First-principles data

## Ca4HfZr3S12 (Pm)
MACE-MPA-0 (machine-learned potential) results
B0: 52 GPa

## BaHSeI (P63mc)
PBEsol+D3(BJ) results
remark: doubtful
effective mass of electrons: 0.71 m_e

## reidite (ZrSiO4), at p = 16 GPa
DFT-r2SCAN results
median of the optical transition energies: 10.51 eV

## Mn4CoAl5 intermetallic (P4/mmm), (001)-plane biaxial strain: -0.5%
DFT-r2SCAN results
calculated Eg: 0.0 eV